ZnCeSbN (#129) / r2SCAN / Sb 5s PDOS per atom integrated over occupied states 1.7 / VBM-referenced center of mass of the occupied Sb 5s partial DOS -9.61 eV / Sb 5p PDOS per atom integrated over occupied states 4.2 / VBM-referenced center of mass of the occupied Sb 5p partial DOS -2.87 eV / N 2p PDOS per atom integrated over occupied states 3.7 / VBM-referenced center of mass of the occupied N 2p partial DOS -2.99 eV
lanthanum antimonide La$_{2}$Sb$_{5}$ (#11) / r²SCAN+rVV10 / Sb 5p PDOS per atom integrated over occupied states 3.3 / centroid of the occupied Sb 5p PDOS (E$_{F}$ = 0) -2.55 eV
orthorhombic VSr$_{2}$O$_{4}$ / r²SCAN+U / V 3d PDOS per atom integrated over occupied states 3.1 / VBM-referenced center of mass of the occupied V 3d partial DOS -4.22 eV / O 2p PDOS per atom integrated over occupied states 5.1 / VBM-referenced center of mass of the occupied O 2p partial DOS -4.19 eV
barium titanium arsenide Ba$_{3}$TiAs$_{3}$ (#64) / r²SCAN+rVV10 / As 4p PDOS per atom integrated over occupied states 4.6 / centroid of the occupied As 4p PDOS (E$_{F}$ = 0) -2.69 eV